* CsBCl4 (I41/amd): r2SCAN+rVV10 V/N 28.7 Å³ per atom